| Compound | Symmetry | Case | Theory | E_surf [J/m²] |
|---|---|---|---|---|
| Al3CuSi2Y3 | P-62m, no. 189 | (11-21) slab | r²SCAN | 1.29 |
| CuHo5S4 | C2/m, no. 12 | (3 1 -2) slab | r²SCAN | 0.83 |
| S2Sc2Te | Fddd, no. 70 | (1 0 0) slab | r²SCAN | 0.46 |
| MgZn3O4 | Cm | (010) surface | r²SCAN | 1.26 |